Calculated properties

cubic PbZn3S4 (#215) | HLE17 | mean electron mass: 0.37 m_e